First-principles data

## PtNiF4 [Cmmm], point defect Cu_Ni, 1 out of 4
DFT (LDA) results
remark: doubtful: the moment doesn't fit the electron count, so bands are partly filled on this k-mesh
calculated gap between filled and empty levels: 0.000 eV

## TiNb2Al9 [C2/m], point defect V_Nb^{0}, simulation box of 36 atoms
DFT-PBE results
density of states within about 0.4 eV of the Fermi level: 0.304 states/eV per atom

## In2GaPAs2 [Imm2], point defect V_As^{0} (next to 2 Ga and 2 In), simulation box of 30 atoms
DFT-PBEsol results
mean outward shift of the defect site's first shell of neighbours: -0.151 Å
largest shift of a host atom: 0.602 Å

## Hf2ZrC2N [C2/m]
DFT-r2SCAN results
calculated band gap: 0.00 eV

## SnGe4STe4 [Cm], point defect V_Te^{0} (site 4 of 4), 30-atom simulation cell, with respect to the elemental phases
DFT-PBEsol results
remark: doubtful: it includes the strain energy of another functional's geometry
defect formation energy: 2.54 eV

## CdSe, (10-10)-oriented slab, ~11 Å thick
DFT-PBEsol results
calculated band gap: 1.17 eV

## In2AsSb [P3m1], (11-20) facet, slab thickness = 4.5 Å
DFT-PBE results
ionization energy: 5.11 eV

## Na8Tl2Cl3F5Br2 [Pm]
DFT-PBEsol results
energy of formation: -1.97 eV/atom